DFT results

HSE06 on r²SCAN geometries run on a-InGaZnO4 (cooling rate 3 K/ps), Ga atom (neighbours O at 1.82, 1.82 and 1.89 Å; nearest metal In at 2.81 Å; 1.9 Å from the defect) with the most spin in its sphere at an O vacancy holding one H (charge 0; as H on metal; the missing O was bonded to 2 In, 1 Ga and 1 Zn; nearest metals Zn at 1.9 Å, Ga at 1.9 Å, In at 2.0 Å, In at 2.4 Å and Zn at 3.2 Å) (remark: a learned potential made the glass; it may ionize in a larger cell; this form is never the stable one in HSE06) finished: s-projected atomic spin population (PAW sphere) = 0.066 electrons, p spin population ρp inside the atom's PAW sphere = 0.093 electrons, d component of the site-projected spin magnetisation (PAW sphere) = 0.016 electrons